Calculated properties

O vacancy with added H and F near the interface of GeO2 on Ge(001), 0.4 Å from interface 1 on the amorphous GeO2 side | DFT (r2SCAN) (remark: one site in one model; this method missed its lab check) | Ge-H bond length, charge state 0 1.516 angstrom | harmonic Ge-H stretch wavenumber, charge state 0 2179 1/cm | fundamental Ge-H stretch frequency (anharmonic), charge state 0 2111 1/cm | harmonic Ge-D stretching-mode wavenumber in the 0 charge state 1552 1/cm | anharmonic Ge-D stretch wavenumber at charge state 0 1517 1/cm